Simulation summary

DD-RSH-CAM predicts that Zn on Al's site in InAl7N8 in Cm (an ordered alloy, on the 4b site with 4 N neighbours at a mean 1.90 Å) has a distance from the Zn atom to its nearest neighbour, N (charge +1) of 1.98 Å, a displacement of the Zn atom from the lattice site (charge +1) of 0.17 Å, a distance from the Zn atom to its nearest neighbour, N (charge 0) of 1.99 Å, a displacement of the Zn atom from the lattice site (charge 0) of 0.16 Å, a distance from the Zn atom to its nearest neighbour, N (charge -1) of 2.03 Å and a displacement of the Zn atom from the lattice site (charge -1) of 0.01 Å. r2SCAN+rVV10 predicts that a Zn-for-B substitution in h-BN (remark: this charge state isn't settled) has a distance from the Zn atom to its nearest neighbour, N (charge +1) of 1.91 Å and a displacement of the Zn atom from the lattice site (charge +1) of 1.26 Å. HSE06 gives Zn on Al's site in GaAl7N8 in Cm (an ordered alloy, on the 2a site with 4 N neighbours at a mean 1.90 Å) a distance from the Zn atom to its nearest neighbour, N (charge 0) of 1.98 Å, a displacement of the Zn atom from the lattice site (charge 0) of 0.08 Å, a distance from the Zn atom to its nearest neighbour, N (charge -1) of 2.02 Å and a displacement of the Zn atom from the lattice site (charge -1) of 0.02 Å. DD-RSH-CAM predicts that a Zn-for-Al substitution in monoclinic YAl3N4 in Cm, #8 (ordered alloy, Wyckoff position 2a, coordinated by 4 N at an average distance of 1.96 Å) (remark: this charge state isn't settled) has a distance from the Zn atom to its nearest neighbour, N (charge +3) of 1.92 Å, a displacement of the Zn atom from the lattice site (charge +3) of 0.73 Å, a distance from the Zn atom to its nearest neighbour, N (charge 0) of 2.05 Å, a displacement of the Zn atom from the lattice site (charge 0) of 0.16 Å, a distance from the Zn atom to its nearest neighbour, N (charge -1) of 2.09 Å and a displacement of the Zn atom from the lattice site (charge -1) of 0.04 Å. HSE06 gives a Zn interstitial in orthorhombic Ta3N5 a distance from the Zn atom to its nearest neighbour, N (charge +2) of 2.18 Å. r2SCAN gives a Zn interstitial in monoclinic ordered Sc0.125Al0.875N in Cm, #8 (ordered phase of the alloy) a distance from the Zn atom to its nearest neighbour, N (charge +2) of 1.93 Å, a distance from the Zn atom to its nearest neighbour, N (charge 0) of 1.89 Å, a distance from the Zn atom to its nearest neighbour, N (charge -1) of 1.83 Å and a distance from the Zn atom to its nearest neighbour, N (charge -2) of 1.87 Å. DD-RSH-CAM gives a Zn interstitial in alpha-Si3N4 a distance from the Zn atom to its nearest neighbour, N (charge +2) of 2.15 Å, a distance from the Zn atom to its nearest neighbour, N (charge +1) of 2.15 Å and a distance from the Zn atom to its nearest neighbour, N (charge 0) of 2.42 Å. HSE06 predicts that a Zn interstitial in wurtzite InN in P63mc, #186 has a distance from the Zn atom to its nearest neighbour, N (charge +2) of 2.03 Å. DD-RSH-CAM predicts that Zn on B's site in Al7BN8 in Cm (an ordered alloy) has a distance from the Zn atom to its nearest neighbour, N (charge -3) of 2.05 Å and a displacement of the Zn atom from the lattice site (charge -3) of 0.05 Å. DD-RSH-CAM gives a Zn-for-Al substitution in wurtzite AlN in P63mc, #186 a distance from the Zn atom to its nearest neighbour, N (charge +1) of 1.91 Å, a displacement of the Zn atom from the lattice site (charge +1) of 0.14 Å, a distance from the Zn atom to its nearest neighbour, N (charge 0) of 1.97 Å, a displacement of the Zn atom from the lattice site (charge 0) of 0.18 Å, a distance from the Zn atom to its nearest neighbour, N (charge -1) of 2.03 Å and a displacement of the Zn atom from the lattice site (charge -1) of 0.02 Å.